First-principles data

When NbAl$_3$ (I4/mmm, tetragonal) (D022 structure, under a constant hydrostatic tension of 2 GPa, in tension along [001], other stresses relaxed, stress and strain counted from the hydrostatic state) is calculated with r²SCAN (remark: not checked against measurements; in r2SCAN an instability sets in before the peak), the ideal tensile strength (first maximum of the true stress) is 30.4 GPa and the nominal tensile strain at the stress maximum is 25 %.